| compound | system | theory | remark | result |
|---|---|---|---|---|
| reaction Ni(CH3NC(CH3)NCH2)(Me-amd)* → Ni(Me-amd)* + CH3NC(CH3)NCH2* on Al-terminated NiAl(100) | Me-amd: N,N'-dimethylacetamidinate | harmonic transition-state theory on optB88-vdW//rev-vdW-DF2 | the same calculation in rev-vdW-DF2 missed its lab check on barriers; an earlier saddle may be higher | log10 of the forward rate constant in s⁻¹ at 200 °C 2.6; log10 of the forward rate constant in s⁻¹ at 300 °C 4.2; log10 of the forward rate constant in s⁻¹ at 400 °C 5.4; log10 of the reverse reaction rate per site in s⁻¹ at unit coverages and 300 °C -0.2 |
| clean RuAl(110) | ordered monolayer of the alkyne C12H5F17 (R-C≡CH → RCC* + ½ H2, R = 1H,1H,2H,2H-perfluorodecyl), 3.19 molecules per nm², 2 per cell | rev-vdW-DF2 | r2SCAN+rVV10's magnetism here may be an artefact | no. of gauche bonds in tails 0 per cell; ⟨N_bonds⟩ (molecule–surface) 5 per molecule; average distance from the adsorbate's C to the surface Al atoms it is bonded to 2.17 angstrom; average distance from the adsorbate's C to the surface Ru atoms it is bonded to 2.09 angstrom |
| pristine MgO(100) | C atom (bonded to N and 3 C; one of 2 alike) of intact adsorbed SiH2(NHtBu)2, coverage 0.71 per nm² | r²SCAN+rVV10 | - | interatomic distance between bonded C and N atoms 1.49 angstrom; d(C–C) 1.53 angstrom; vertical offset Δz from the highest non-H atom of the pre-adsorption surface 3.5 angstrom |
| an extra Pt atom in amorphous Si2N2O | mean over cells' lowest sites | r²SCAN | not checked against measurements; a learned potential made the glass; the guest binds to a flaw of the glass in some cells | ε(+1/0) − Ev 0.26 eV; ε(0/−1) − Ev 2.62 eV |
| the reaction CHCCH* → CHC* + CH* on Hf/N-terminated HfN(100) | - | harmonic transition-state theory on optB88-vdW//rev-vdW-DF2 | the same calculation in rev-vdW-DF2 missed its lab check on barriers; the saddle is mainly another motion than the bond's breaking | log10 of the forward rate constant in s⁻¹ at 200 °C -10.6; log10 of the forward rate constant in s⁻¹ at 300 °C -6.5; log10 of the forward rate constant in s⁻¹ at 400 °C -3.6; log10 of the reverse reaction rate per site in s⁻¹ at unit coverages and 300 °C 5.5 |
| adsorbate-free Mo(110) | surface Mo atom (bonded to 10 Mo, and to F of the adsorbate; 0.1 Å above the adsorbate-free surface's top heavy atom) beside intact adsorbed SiMe3F, coverage 0.89 per nm² | RPBE ΔSCF on r²SCAN+rVV10 geometries | its lab check passed, but had no case like this; at best metastable, as a reacted form is lower | Mo 3d5/2 binding energy (referenced to the Fermi level, calibrated to one measured line) 227.81 eV; Mo 3d5/2 relative binding energy (substrate line set to zero) -0.08 eV |
| reaction HCOOH* → HCO* + OH* on Ru(0001) precovered with 1.9 (MeCp) per nm² | 1.59 nm² cell | harmonic transition-state theory on optB88-vdW//rev-vdW-DF2 | the same calculation in rev-vdW-DF2 missed its lab check on clean surfaces' barriers | log10 of the forward rate constant in s⁻¹ at 200 °C 9.5; log10 of the forward rate constant in s⁻¹ at 300 °C 9.9; log10 of the forward rate constant in s⁻¹ at 400 °C 10.3 |
| amorphous In-Ga-Zn oxide (In:Ga:Zn = 5:1:6) | O atom (neighbours Zn at 1.94 Å (which has 4 O), Zn at 2.00 Å (4 O), In at 2.11 Å (4 O), In at 2.11 Å (6 O); 2.87 Å from the defect) at an O vacancy holding two H (charge 0; as two H on metals; the missing O was bonded to 1 In and 2 Zn; nearest metals Zn at 1.9 Å, In at 2.1 Å, Zn at 2.1 Å, Zn at 2.8 Å and Zn at 3.0 Å) | LAK on r²SCAN geometries | such values missed their lab check; a learned potential made the glass; includes a lasting rearrangement of the glass | electric quadrupole coupling constant C_Q of the O-17 nucleus -2.56 MHz; electric-field-gradient (EFG) asymmetry η 0.54 |